When a (010)-oriented surface of InLa<sub>3</sub>Te<sub>6</sub> (space group Cmc2<sub>1</sub>) (outermost layer 2 Te, subsurface Te, from the bulk band edges) is calculated with r2SCAN+rVV10, the ionization energy is 5.51 eV.